Calculated properties

DFT (r2SCAN) gives a (110) slab of galena (PbS) [#225] (slab thickness = 8.3 Å) a γ_surf of 0.29 J m⁻².

DFT (PBEsol) predicts that a (100) slab of tetragonal NiCaCN [#129] (slab thickness = 10.3 Å) has a γ_surf of 1.55 J m⁻².

DFT (PBEsol) gives a (010) slab of orthorhombic Pb4BaSe5 [#71] (slab thickness = 6.2 Å) a γ_surf of 0.20 J m⁻².

DFT (PBEsol) gives a (010) slab of orthorhombic CoZrGe [#62] (slab thickness = 7.8 Å) a γ_surf of 2.38 J m⁻².

DFT (r2SCAN) gives a (101) slab of tetragonal GaTi5Sb2 [#140] (slab thickness = 11.5 Å) a γ_surf of 1.66 J m⁻².

DFT (r2SCAN) gives a (110) slab of monoclinic Ta2Se3 [#11] (slab thickness = 5.9 Å) a γ_surf of 0.34 J m⁻².

vdW-DF2 predicts that a (11-20) slab of trigonal SrCsSbBr6 [#149] (slab thickness = 3.8 Å) (remark: doubtful: it includes the strain energy of another functional's geometry) has a γ_surf of 0.20 J m⁻².

DFT (PBEsol) gives the (10-10) surface of LaNi2In [P63/mmc] (11.5 Å film) a γ_surf of 1.51 J m⁻².

hybrid DFT (HSE06) predicts that the (001) surface of NaGaAs [C2/m] (21.3 Å film) has a γ_surf of 0.22 J m⁻².

DFT (PBEsol) predicts that a (010) slab of orthorhombic AlPt5 [#65] (slab thickness = 11.7 Å) has a γ_surf of 2.02 J m⁻².

MS1 predicts that a (001) slab of orthorhombic CdPb2S3 [#63] (slab thickness = 8.7 Å) (remark: doubtful: it includes the strain energy of another functional's geometry) has a γ_surf of 0.21 J m⁻².

DFT (PBEsol) predicts that a (10-10) slab of hexagonal PtScMg [#189] (slab thickness = 18.4 Å) has a γ_surf of 1.32 J m⁻².

EAM (force field) gives a (100) slab of monoclinic Ni5Fe2 [#12] (slab thickness = 10.0 Å) a γ_surf of 1.99 J m⁻².

PBEsol+D3(BJ) predicts that a (0001) slab of rhombohedral ZnMg4Ca2 [#166] (slab thickness = 22.2 Å) (remark: doubtful: it includes the strain energy of another functional's geometry) has a γ_surf of 0.91 J m⁻².

DFT (r2SCAN) predicts that the (110) surface of Sc5Sb4S [I4/mmm] (8.6 Å film) has a γ_surf of 0.52 J m⁻².

MACE-MPA-0 (machine-learned potential) predicts that the (010) surface of CoTiRhSe4 [Cm] (3.5 Å film) has a γ_surf of 0.31 J m⁻².